Computed values

Task: estimate the DFT (PBEsol) result for ZrTiGe2Si2(110) in F222 (6.5 Å film).
Answer: mean distance to the nearest neighbour 2.514 Å, distance between the film's outermost nuclei 5.857 Å and shortest distance between two atoms 2.438 Å

Q: What does DFT (PBEsol) give for rocksalt SnSb(110) (17.2 Å film)?
A: The mean distance to the nearest neighbour is 2.954 Å, the distance between the film's outermost nuclei is 15.26 Å and the shortest distance between two atoms is 2.925 Å.

Q: What does DFT (PBEsol) give for the (10-10) surface of NiAs-type NiBi in P63/mmc (3.6 Å film)?
A: The mean distance to the nearest neighbour is 2.608 Å, the distance between the film's outermost nuclei is 2.069 Å and the shortest distance between two atoms is 2.581 Å.

Q: What does DFT (PBEsol) give for a (001) film of CsI (about 8 Å thick, with Tl for the outermost Cs)?
A: The mean distance to the nearest neighbour is 3.132 Å, the height between the outermost atoms is 3.137 Å and the distance from a replaced site to the nearest atom of the rest of the film is 3.132 Å.

Q: What does DFT (PBE) give for zincblende AlP(110) (15.6 Å film)?
A: The mean distance to the nearest neighbour is 2.366 Å, the distance between the film's outermost nuclei is 14.01 Å and the shortest distance between two atoms is 2.334 Å.

Q: What does DFT (PBEsol) give for an atomically thin sheet of Sn2Pt2S4Te3Se?
A: The mean distance to the nearest neighbour is 2.516 Å, the height between the outermost atoms is 3.596 Å, the lattice constant a is 7.480 Å, the lattice constant b is 12.90 Å, the mean distance from Se to its 3 nearest neighbours is 2.632 Å and the mean distance from Te to its 3 nearest neighbours is 2.805 Å.

Task: estimate the DFT (PBE) result for beta-FeB(001) (4.0 Å film).
Answer: mean distance to the nearest neighbour 1.867 Å, distance between the film's outermost nuclei 2.853 Å and shortest distance between two atoms 1.674 Å

Q: What does DFT (PBE) give for a (100)-oriented surface of VO2(R) (11.5 Å film)?
A: The mean distance to the nearest neighbour is 1.856 Å, the distance between the film's outermost nuclei is 11.13 Å and the shortest distance between two atoms is 1.749 Å.

Task: estimate the DFT (PBEsol) result for a (111)-oriented surface of MoCo3 intermetallic in Pm-3m (4.1 Å film).
Answer: mean distance to the nearest neighbour 2.388 Å, distance between the film's outermost nuclei 1.959 Å and shortest distance between two atoms 2.388 Å

Q: What does DFT (PBE) give for theta-Al2O3(100) (17.4 Å film)?
A: The mean distance to the nearest neighbour is 1.808 Å, the distance between the film's outermost nuclei is 15.56 Å and the shortest distance between two atoms is 1.768 Å.

Q: What does DFT (r2SCAN) give for a (100)-oriented surface of barium platinum silicide (BaPtSi3) in I4mm (8.8 Å film)?
A: The mean distance to the nearest neighbour is 2.608 Å, the distance between the film's outermost nuclei is 7.077 Å and the shortest distance between two atoms is 2.354 Å.

Q: What does DFT (r2SCAN) give for a (010)-oriented surface of hafnium zirconium titanium nitride (HfZrTiN3) in Imm2 (8.9 Å film)?
A: The mean distance to the nearest neighbour is 2.135 Å, the distance between the film's outermost nuclei is 6.820 Å and the shortest distance between two atoms is 2.041 Å.

Task: estimate the DFT (PBEsol) result for B2 PdIn(110) (11.5 Å film).
Answer: mean distance to the nearest neighbour 2.753 Å, distance between the film's outermost nuclei 9.467 Å and shortest distance between two atoms 2.702 Å

Task: estimate the DFT (PBEsol) result for GaBP2(11-20) in P3m1 (5.2 Å film).
Answer: mean distance to the nearest neighbour 2.026 Å, distance between the film's outermost nuclei 4.055 Å and shortest distance between two atoms 1.894 Å

Q: What does DFT (PBEsol) give for L10 PtFe(110) in P4/mmm (5.7 Å film)?
A: The mean distance to the nearest neighbour is 2.627 Å, the distance between the film's outermost nuclei is 3.752 Å and the shortest distance between two atoms is 2.615 Å.

Q: What does DFT (PBE) give for C38-type MnAlGe(100) (7.8 Å film)?
A: The mean distance to the nearest neighbour is 2.513 Å, the distance between the film's outermost nuclei is 6.223 Å and the shortest distance between two atoms is 2.474 Å.

Q: What does DFT (PBE) give for Cu(110) (9.0 Å film)?
A: The mean distance to the nearest neighbour is 2.508 Å, the distance between the film's outermost nuclei is 7.529 Å and the shortest distance between two atoms is 2.492 Å.

Q: What does DFT (PBE) give for the (010) surface of PdAuSn8 in C222 (17.6 Å film)?
A: The mean distance to the nearest neighbour is 2.826 Å, the distance between the film's outermost nuclei is 14.51 Å and the shortest distance between two atoms is 2.786 Å.

Q: What does DFT (PBE) give for the (010) surface of monoclinic Fe3Se4 in C2/m (6.8 Å film)?
A: The mean distance to the nearest neighbour is 2.315 Å, the distance between the film's outermost nuclei is 5.497 Å and the shortest distance between two atoms is 2.235 Å.

Q: What does DFT (r2SCAN) give for a (101)-oriented surface of barium copper arsenide (BaCu2As2) in I4/mmm (11.8 Å film)?
A: The mean distance to the nearest neighbour is 2.573 Å, the distance between the film's outermost nuclei is 10.64 Å and the shortest distance between two atoms is 2.298 Å.

Q: What does DFT (PBEsol) give for a (001) surface slab of nickel silicide (NiSi) (about 8 Å thick, with Pd for the outermost Ni)?
A: The mean distance to the nearest neighbour is 2.280 Å, the height between the outermost atoms is 7.298 Å and the distance from a replaced site to the nearest atom of the rest of the film is 2.404 Å.

Task: estimate the DFT (PBE) result for the (010) surface of WMo2 in Fmmm (6.7 Å film).
Answer: mean distance to the nearest neighbour 2.682 Å, distance between the film's outermost nuclei 4.333 Å and shortest distance between two atoms 2.681 Å

Q: What does DFT (PBE) give for a (11-20)-oriented surface of LiYGa4 intermetallic in P-6m2 (4.4 Å film)?
A: The mean distance to the nearest neighbour is 2.730 Å, the distance between the film's outermost nuclei is 2.440 Å and the shortest distance between two atoms is 2.638 Å.

Q: What does DFT (PBEsol) give for corundum-type In2O3(0001) (9.7 Å film)?
A: The mean distance to the nearest neighbour is 2.078 Å, the distance between the film's outermost nuclei is 7.356 Å and the shortest distance between two atoms is 1.989 Å.

Q: What does DFT (PBE) give for a (110)-oriented surface of FeAl intermetallic in Pm-3m (4.1 Å film)?
A: The mean distance to the nearest neighbour is 2.571 Å, the distance between the film's outermost nuclei is 2.793 Å and the shortest distance between two atoms is 2.571 Å.

Task: estimate the DFT (PBE) result for a (001)-oriented surface of titanium chromium silicide (Ti2CrSi6) in C222 (12.9 Å film) (remark: doubtful).
Answer: mean distance to the nearest neighbour 2.502 Å, distance between the film's outermost nuclei 10.87 Å and shortest distance between two atoms 2.478 Å

Q: What does DFT (PBE) give for a (110)-oriented surface of PtAl intermetallic in P4/mmm (13.7 Å film)?
A: The mean distance to the nearest neighbour is 2.634 Å, the distance between the film's outermost nuclei is 11.44 Å and the shortest distance between two atoms is 2.564 Å.

Task: estimate the DFT (PBE) result for a (001) surface slab of NiFe intermetallic (about 9 Å thick ({110} on the underlying cubic axes), with Ru for the outermost Fe).
Answer: mean distance to the nearest neighbour 2.459 Å, height between the outermost atoms 7.415 Å and distance from a replaced site to the nearest atom of the rest of the film 2.459 Å

Q: What does DFT (PBEsol) give for a (100)-oriented surface of scandium aluminum nitride (Sc2AlN3) in C2/m (9.2 Å film)?
A: The mean distance to the nearest neighbour is 2.043 Å, the distance between the film's outermost nuclei is 7.675 Å and the shortest distance between two atoms is 1.949 Å.

Q: What does DFT (r2SCAN) give for chalcopyrite BeSiAs2(110) in I-42d (7.5 Å film)?
A: The mean distance to the nearest neighbour is 2.252 Å, the distance between the film's outermost nuclei is 6.165 Å and the shortest distance between two atoms is 2.193 Å.

Task: estimate the PBE+D3(BJ) result for an atomically thin sheet of tantalum selenide (TaSe2) in P63/mmc (1 layer).
Answer: mean distance to the nearest neighbour 2.600 Å, height between the outermost atoms 3.360 Å and lattice constant a 3.437 Å

Q: What does DFT (PBEsol) give for a (110)-oriented surface of PtGa intermetallic in P213 (6.9 Å film)?
A: The mean distance to the nearest neighbour is 2.486 Å, the distance between the film's outermost nuclei is 5.758 Å and the shortest distance between two atoms is 2.451 Å.